Q: What does r²SCAN+rVV10 give for CoCp(CO)2 adsorbed on fluorinated bixbyite Y2O3(111), with 3.1 bridging F per nm² (undissociated, 0.52 molecules/nm²)?
A: The deformation energy of the surface is 1.29 eV, the deformation energy of the adsorbate is 1.84 eV, the interaction energy of the deformed adsorbate and surface is -4.41 eV and the nonlocal dispersion term of the adsorption energy is -0.53 eV.

Task: estimate the r²SCAN+rVV10 result for W(NtBu)2(NMe2)2 adsorbed on bare Ti(0001) (undissociated, 0.64 molecules/nm²) (remark: partly dissociated, with a bond stretched by over 18%; the slab's magnetism is unchecked; the slab's magnetism is probably much exaggerated; at best metastable, as a reacted form is lower in r2SCAN+rVV10).
Answer: deformation energy of the surface 1.25 eV, deformation energy of the adsorbate 9.21 eV, interaction energy of the deformed adsorbate and surface -15.16 eV and nonlocal dispersion term of the adsorption energy -1.54 eV

Task: estimate the r²SCAN+rVV10 result for ZrCl4/diamond(100)-2×1 (bare, symmetric dimers) (undissociated, 0.99 molecules/nm²) (remark: partly dissociated, with a bond stretched by over 18%).
Answer: deformation energy of the surface 1.97 eV, deformation energy of the adsorbate 3.79 eV, interaction energy of the deformed adsorbate and surface -7.41 eV, nonlocal dispersion term of the adsorption energy -0.70 eV, zero-point energy change on adsorption 0.05 eV and highest harmonic wavenumber of the adsorbate 372 cm-1

Task: estimate the r²SCAN+rVV10 result for EtOH adsorbed on GaAs(100)-(2×2), ending in As-S pairs (undissociated, 0.78 molecules/nm²).
Answer: deformation energy of the surface 0.03 eV, deformation energy of the adsorbate 0.01 eV, interaction energy of the deformed adsorbate and surface -0.65 eV and nonlocal dispersion term of the adsorption energy -0.24 eV

Q: What does r²SCAN+rVV10 give for WF6 adsorbed on fluorinated α-Al2O3(0001), with 5.1 terminal F and 5.1 bridging F per nm² (coverage 0.73 per nm², intact)?
A: The deformation energy of the surface is 0.66 eV, the deformation energy of the adsorbate is 1.52 eV, the interaction energy of the deformed adsorbate and surface is -2.90 eV and the nonlocal dispersion term of the adsorption energy is -0.32 eV.

Q: What does r²SCAN+rVV10 give for adsorption system of C2H4 on hydroxylated HfO2(001) (monoclinic phase), 7.6 bridging OH nm^-2 (undissociated, 0.95 molecules/nm²)?
A: The deformation energy of the surface is 0.04 eV, the deformation energy of the adsorbate is 0.00 eV, the interaction energy of the deformed adsorbate and surface is -0.48 eV, the nonlocal dispersion term of the adsorption energy is -0.21 eV, the zero-point energy change on adsorption is 0.05 eV and the highest harmonic wavenumber of the adsorbate is 3219 cm-1.

Task: estimate the r²SCAN+rVV10 result for InMe3 adsorbed on 4H-SiC(000-1), with one H on each top C atom (coverage 1.02 per nm², intact).
Answer: deformation energy of the surface 0.01 eV, deformation energy of the adsorbate 0.01 eV, interaction energy of the deformed adsorbate and surface -0.53 eV and nonlocal dispersion term of the adsorption energy -0.35 eV

Q: What does r²SCAN+rVV10 give for AlN(0001) with OH on three of every four top Al atoms and H2O on the fourth, with adsorbed ZrCl4 (undissociated, 1.00 molecules/nm²) (remark: partly dissociated, with a bond stretched by over 18%; the slab has an unscreened polarization field; the surface is metastable, as it has a lower form; a bond of the surface opens)?
A: The deformation energy of the surface is 2.42 eV, the deformation energy of the adsorbate is 3.56 eV, the interaction energy of the deformed adsorbate and surface is -8.23 eV, the nonlocal dispersion term of the adsorption energy is -0.55 eV, the zero-point energy change on adsorption is 0.03 eV and the highest harmonic wavenumber of the adsorbate is 337 cm-1.

Q: What does r²SCAN+rVV10 give for GaN(0001) with NH2 on three of every four top Ga atoms and NH3 on the fourth, with adsorbed HCOOH (undissociated, 0.95 molecules/nm²) (remark: the slab has an unscreened polarization field; at best metastable, as a reacted form is lower in r2SCAN+rVV10)?
A: The deformation energy of the surface is 0.14 eV, the deformation energy of the adsorbate is 0.14 eV, the interaction energy of the deformed adsorbate and surface is -0.92 eV, the nonlocal dispersion term of the adsorption energy is -0.16 eV, the zero-point energy change on adsorption is 0.01 eV and the highest harmonic wavenumber of the adsorbate is 2999 cm-1.

Task: estimate the r²SCAN+rVV10 result for SiBr4 adsorbate on a distorted, bare cubic TaN(100) slab (undissociated, 0.65 molecules/nm²) (remark: partly dissociated, with a bond stretched by over 18%; the thin slab distorts; the surface is metastable, as it has a lower form; at best metastable, as a reacted form is lower in r2SCAN+rVV10).
Answer: deformation energy of the surface 1.03 eV, deformation energy of the adsorbate 6.02 eV, interaction energy of the deformed adsorbate and surface -11.79 eV, nonlocal dispersion term of the adsorption energy -0.78 eV, zero-point energy change on adsorption -0.02 eV and highest harmonic wavenumber of the adsorbate 696 cm-1